Calculated properties

## clean In₀.₅Ga₀.₅As(110), Cl atom (in Cl3Si; bonded to Si; one of 3 alike) of reacted SiCl4 (split into Cl3Si (on As) and Cl (on Ga)), coverage 0.69 per nm²
r2SCAN ΔSCF on r2SCAN+rVV10 geometries results
remark: not checked against measurements; the alloy is an ordered stand-in; other products may be lower
Cl 2p3/2 core-level shift (CLS) from the line of Cl bound to Si in gas-phase SiCl₄: -1.81 eV
initial-state contribution to the Cl 2p3/2 core-level shift relative to Cl bonded to Si in gas-phase SiCl₄: 0.21 eV
final-state term of ΔBE(Cl 2p3/2) vs. gas-phase SiCl₄ (reference Cl bonded to Si): -2.02 eV

## Pb2ZrTiO6 (space group R3m), Fe on Ti's site, with the pure elements as reservoirs
r2SCAN with HSE06 band edges results
remark: not checked against measurements
formation energy (E_F = E_g/2): 5.45 eV
lowest-formation-energy charge state at midgap: -1 e

## pristine Si(001)(2×1), band of the twist of SiH2 bonded to Cl and Ge (one mode per cell) at the reacting site after the step SiH3Cl(g) → SiH2Cl* + H* (at the two atoms of one dimer (bare Si and bare Ge)), 2.4 nm² cell
r2SCAN+rVV10 results
remark: the product may have lower forms
harmonic normal-mode frequency: 678 cm⁻¹
vibrational wavenumber in the harmonic approximation with hydrogen exchanged for deuterium: 488 cm⁻¹

## polar orthorhombic zirconia, Nb_{Zr}
r²SCAN results
remark: the spin is unsure
local magnetic moment on the Nb atom in charge state -4, within its PAW sphere: 0.75 μB

## Ge(111), with one H on each top Ge atom, band of the rock of CH3 bonded to Si (the highest in wavenumber of 3 such; 3 modes per cell) at the reacting site after the step Ge-H* + SiMe3(NMe2) → Ge-SiMe3* + HNMe2, 1.2 nm² cell
GGA-PBEsol results
remark: not checked against measurements; the product may have lower forms
I_IR per cell (E ⊥ surface): 74 km/mol

## HfO₂/SiO₂ on Si₀.₇₅Ge₀.₂₅(001) pseudomorphically strained to Si, O atom (bonded to 2 Si at 1.61 to 1.62 Å with an angle of 142°; 4.8 Å from the defect's centre; 1.1 Å into the amorphous SiO2 from the Si0.75Ge0.25/SiO2 interface at the channel's upper face) at a Si vacancy with added 3 H (charge +1; 2.9 Å into the Si0.75Ge0.25 from the Si0.75Ge0.25/SiO2 interface at the channel's upper face) in a stack
r2SCAN ΔSCF on HSE06 geometries results
remark: atoms' shifts narrowly missed their lab check; one small model of the interface; the alloy is an ordered stand-in
O 1s core-level shift relative to the same atom in the defect-free structure: 0.05 eV

## hydroxylated α-Al2O3(0001), with 15.3 bridging OH per nm², band of the O-H stretch of hydrogen-bonded OH bonded to two Al (the lower in wavenumber of 2 such; 3 modes per cell) at the reacting site before the step O-SiMe3* + ZnEt2 → O-ZnEt* + SiMe3Et (earlier: SiMe3(NMe2) binds at O-H and loses NMe2 as HNMe2), 1.4 nm² cell
GGA-PBEsol results
average interatomic distance in the bonds that stretch: 0.988 angstrom

## gas-phase silylation Mo(CH2CHCH2)Cp(CO)2 + Si2H6 → Mo(SiH3)Cp(CO)2 + SiH3CH2CHCH2
ωB97X-D3(BJ) results
remark: an atom bridges the metal and another atom in the product
newly formed Mo–Si bond distance in product 1: 2.31 angstrom
Mayer bond index for the Mo-Si bond formed in the first product: 1.09
partial atomic charge (Hirshfeld) on Mo in product 1: 0.25 e

## reaction Ir(hfac)(CO)2(g) + 4 CH3CH(CH3)OH(g) → Ir(s) + 4 CH3C(CH3)O(g) + 3/2 C2H2(g) + 4 CO(g) + 6 HF(g), hfac: hexafluoroacetylacetonate
RPBE//rev-vdW-DF2 results
remark: this method missed its lab check, putting depositions too far uphill
reaction energy without zero-point or thermal corrections: 4.45 eV
Gibbs reaction energy at 200 °C, all gases at 1 bar each: -4.51 eV
Gibbs reaction energy at 300 °C, all gases at 1 bar each: -6.18 eV
Gibbs reaction energy at 400 °C, all gases at 1 bar each: -7.85 eV

## dissociation of adsorbed CH₃CH₂I into adsorbed CH₃CHI and H on Mo(110) at an EtCp precoverage of 2.3 nm⁻², 1.75 nm² cell
RPBE//rev-vdW-DF2 results
remark: any barrier to entering the layer is left out; a reactant or product has no intact minimum; further bonds break past the saddle
transition-state energy relative to the gas-phase reactant: 2.13 eV

## wurtzite gallium nitride (space group #186), (Nᵢ–B_{Ga}) defect complex, charge +3, Cs symmetry, local vibrational mode: the 11th highest of 13, in a phonon gap
r²SCAN results
remark: its lab check passed, but had no case like this
ν_harm(¹⁵N) − ν_harm(¹⁴N) for isotopic substitution of the defect N: -1.8 cm⁻¹
¹¹B→¹⁰B isotope shift of the harmonic frequency for the defect's B atom: 1.6 cm⁻¹

## C at the Si site near the SiO₂/polar 4H-SiC interfaces, model no. 3, 1.7 Å into the amorphous SiO2 from interface 1, the Si face, (0001), of 4H-SiC against SiO2, at a site bonded to 4 O
HSE results
remark: one site in one model
total spin magnetization in charge state -2: 0.00 μB
shortest bond length of the C atom, to O, charge state -2: 1.191 angstrom
q_IAO(C), charge state -2: 0.27 e

## Si dangling bond (backed by three C) with added SH near the interface of Al2O3 on 4H-SiC(0001), 0.9 Å into the 4H-SiC from interface 1, the Si face, (0001), of 4H-SiC against Al2O3
HSE results
remark: one site in one model; the passivant also bonds to other atoms; the passivant doesn't stay bonded at the defect; the defect moves or rebonds away from this site; its depth differs with its charge
total spin magnetization in charge state +1: 1 μB
largest atomic Hirshfeld spin population, on S, charge state +1: 0.54 μB

## gas-phase dissociative electron attachment e⁻ + MnCp(CO)2(CNMe) → MnCp(CO)(CNMe)⁻ + CO, CNMe: methyl isocyanide
B2GP-PLYP-D3(BJ)//ωB97X-D3(BJ) results
remark: not checked against measurements; the double hybrid and the other functionals disagree
0 K thermochemical limit for the reaction: 2.69 eV

## Na-doped polar orthorhombic ZrO₂ (Pca2₁) with Na on 6.25% of cation sites and charge-compensating vacancies on 4.69% of O sites, stress-free, one quasi-random Zr30Na2O61 cell, single domain, axis 1 the long one and 3 along the polarization as counted from fluorite
DFT-LDA results
remark: not checked against measurements
elastic constant C11: 338 GPa
elastic constant C22: 345 GPa
elastic constant C33: 357 GPa
elastic constant C23: 127 GPa
elastic constant C13: 118 GPa
elastic constant C12: 144 GPa

## amorphous Ga-Zn mixed oxide with a molar Ga-to-Zn ratio of 1:5, Zn atom (bonded to 4 O; 3.06 Å from the defect) at interstitial H (charge +1; as a hydroxyl; nearest metals Zn at 2.3 Å, Zn at 2.3 Å, Zn at 2.5 Å, Zn at 2.6 Å and Zn at 2.6 Å)
LAK on r2SCAN geometries results
remark: such values missed their lab check; a learned potential made the glass
⁶⁷Zn quadrupolar coupling constant C_Q: 16.1 MHz

## Mg3CdTe4 (space group P-43m), Rh on Cd's site, an ordered alloy
r2SCAN+rVV10 results
nearest-neighbor Rh-Te distance (charge state +1): 2.62 angstrom
Rh displacement from the ideal lattice site, charge state +1: 0.02 angstrom
nearest-neighbor Rh-Te distance (charge state 0): 2.68 angstrom
Rh displacement from the ideal lattice site, charge state 0: 0.01 angstrom
nearest-neighbor Rh-Te distance (charge state -1): 2.68 angstrom
Rh displacement from the ideal lattice site, charge state -1: 0.27 angstrom

## cubic BN (F-43m) with a 3.12% Cd fraction on the B sublattice (2.7×10²¹ cm⁻³), periodic array of neutral dopants, at the undoped r2SCAN lattice, no spin-orbit coupling
r²SCAN results
remark: not checked against measurements; the valence band edge is ill-defined
calculated mean energy of the in-gap dopant band (majority spin, VBM = 0): 0.41 eV
calculated bottom of the majority-spin impurity band in the band gap, measured from the valence band maximum: 0.30 eV
calculated energy above E_v of the top of the majority-spin impurity band in the band gap: 0.57 eV
electron filling of the in-gap majority-spin dopant band: 100 %
Cd character of the majority-spin in-gap impurity band: 19 %
contribution from the neighbours of Cd to the impurity band in the band gap (majority spin): 40 %

## non-crystalline MgAl₂O₄, one N2 molecule, at one cell's bottleneck, in a ring of 3 Al, 2 Mg and 5 O atoms, centred 1.63 Å from the nearest atom of the undisturbed glass, closest contact N to O 2.28 Å
PBE0-D3(BJ) on r2SCAN+rVV10 geometries results
remark: not checked against measurements; a learned potential made the glass; bonds of the glass change; a lower path may be missing; the gas is partly an ion, which semilocal DFT favours
migration energy E_m (deepest site to the peak of the lowest-barrier path across the glass): 2.77 eV

## hexagonal lanthanum oxide, (V_{O}–Al_{La}) defect complex, charge -2, spin 1, on the O site with 4 La at a mean 2.39 Å, about C1 symmetry, nucleus: La with 6 O at 2.38 to 2.84 Å, with the most spin
HSE results
remark: hardly checked against measurements for such a metal; the ground state is unsure; probably depends on the cell's size; the orbital term is left out, and may be large; the isotropic part lacks core polarization
¹³⁹La Fermi contact hyperfine coupling: 37.5 MHz
b(¹³⁹La) (A∥ = a_iso + 2b): 7.03 MHz

## surface reaction AlH(CH₃)I* → AlH(CH₃)* + I* over θ-CuAl₂(101) (Al/Cu termination)
r2SCAN+rVV10//rev-vdW-DF2 results
remark: this method puts whole depositions too far uphill
energy of reaction with all species adsorbed separately: -0.08 eV

## aqueous cleavage of the Ge-Ge bond of GeH3-GeH3 (a cluster model of germanium) by OH⁻ with N(CH3)4⁺, 3 further explicit waters, etchant at 1 mol/L, its parts already together, direct path with no adduct
ωB97M-V/SMD//B3LYP-D4 results
remark: this method missed its lab check; the change with temperature is unreliable; a structure keeps a stray imaginary mode; ωB97M-V's barriers for Ge and SiGe are far above those from measured etch rates
activation free energy at 80 °C (largest rise from the reactants or any earlier minimum): 109.2 kJ mol⁻¹
per-bond log10 TST rate (rate in s⁻¹) for 1 M preassociated etchant at T = 80 °C: -3.3

## MgZn₃Se₄ (space group #215), Co_{Zn}, an ordered alloy
r2SCAN with HSE06 band edges results
remark: this method missed its lab check on levels
zero-phonon line (ZPL) for hole capture at q = -1: 2.47 eV
relaxation energy for hole capture in charge state -1: 0.23 eV
mean energy of the phonons coupled to hole capture by a centre of charge -1: 25 meV
lower bound to the Huang-Rhys S factor for hole capture at a centre in charge state -1: 9.3
classical hole capture barrier from the configuration coordinate diagram (initial charge -1): 5.43 eV
PL band width W(300 K) for hole capture by the -1 state: 0.27 eV

## BN (boron nitride) (space group #216), Ni_{B}, charge +1, spin 1, about Cs symmetry, nucleus: N with 3 B at 1.53 to 1.57 Å and 1 Ni at 1.77 Å, 1.77 Å from the atom with the most spin, mean of 2 alike
r2SCAN on HSE06 geometries results
remark: in a test radical the isotropic part was over 25% off the all-electron value
¹⁴N isotropic hyperfine coupling constant: 9.24 MHz
¹⁴N anisotropic hyperfine constant b (A∥ = a + 2b): 5.89 MHz